Simulation summary

formula, symmetry, case, functional, result
Ag1 Cl1 I2 Na2, No. 71, -, DFT (r2SCAN), Debye temperature (elastic) 168.7 K
Ca1 O3 Zr1, -, "(010)-oriented slab, about 10 Å thick (on the ordered crystal's own axes), with Sr for the outermost Ca", hybrid DFT (HSE06), calculated Eg 2.17 eV
IrCuZn6, Pmm2, "neutral Ir-on-Zn antisite (site 3 of 4), 32-atom cell", hybrid DFT (HSE06), density of states within about 0.4 eV of the Fermi energy 0.273 states/eV per atom
In4Au3SnBi, P3m1, "Ge substituting for In (site 4 of 4), 1 in 16", DFT (PBEsol), density of states within about 0.4 eV of the Fermi energy 0.357 states/eV per atom